InGaZnO$_{4}$ quenched into the amorphous state at 270 K ps⁻¹, O atom (bonded to 2 In and 1 Ga; 3.04 Å from the defect) at interstitial H (charge +1; as a hydroxyl; nearest metals In at 2.6 Å, In at 2.7 Å, In at 2.8 Å, Ga at 2.8 Å and Zn at 2.9 Å); HSE06 on r2SCAN geometries (remark: such values missed their lab check; a learned potential made the glass; includes a lasting rearrangement of the glass); ¹⁷O NMR quadrupolar coupling parameter C_Q: 5.29 MHz